Simulation summary

| Formula | Theory | Remark | Dissociation enthalpy at 298 K [kJ/mol] | Reaction entropy at 298 K and 1 bar [J/(mol K)] |
|---|---|---|---|---|
| gas-phase reaction [Sc(OtBu)3]2 → 2 Sc(OtBu)3 | PBE0-D3(BJ) | not checked against measurements | 297.0 | 283 |